Formula & Space group & experiment & Method & Result \\
\hline
Lu2 Mn3 Si1 & R-3m, rhombohedral & - & DFT-r2SCAN & density 8.47 g/cm³; energy above competing phases 68 meV/atom; cohesive energy 4.16 eV/atom; states at Fermi level 0.65 per eV per atom \\
Al1 Sc2 Ti1 & I4/mmm, tetragonal & - & DFT-r2SCAN & volume 20.1 Å³ per atom \\
Mn1 Sc1 Si1 & Pnma, orthorhombic & - & DFT-r2SCAN & largest atomic moment 3.36 μB; magnetisation 0.00 T; size of the spin polarisation at Fermi level 0.00 %; lead of parallel spins over the best other order -121.6 meV per magnetic atom \\
F2 Mn1 & Pbcn, orthorhombic & F2 Mn1 (P42/mnm): formation enthalpy = -189 kcal/mol (single crystal, 298 K) & r2SCAN+U & formation energy -2.95 eV per atom \\
double perovskite Sr$_{2}$TmRuO$_{6}$ & - & - & DFT-r2SCAN & density 6.71 g/cm³; energy above competing phases -41 meV/atom \\
As4 Ba3 Mo2 & Cm, monoclinic & - & DFT-r2SCAN & formation energy -0.93 eV per atom \\
B1 Sc2 & P-3m1, trigonal & - & DFT-r2SCAN & formation energy -0.41 eV per atom \\
Ag6 F12 Sn1 & R-3, rhombohedral & - & DFT-r2SCAN & energy to give off F2 3.37 eV per molecule; mass that the first step gives off as F2 1.8 % \\
K1 Ni2 O4 & P2$_{1}$/m, monoclinic & - & r2SCAN+U & bulk modulus 88 GPa \\
Cl7 Tl1 Yb1 Zn1 & P-1, triclinic & - & DFT-r2SCAN & density 3.90 g/cm³; energy above competing phases 11 meV/atom; cohesive energy 3.11 eV/atom \\
BaCoZnAs2 & I-4m2 & - & DFT-PBEsol & formation energy -0.53 eV per atom \\
Ge2 In1 & P-3m1, trigonal & - & DFT-r2SCAN & volume 24.7 Å³ per atom \\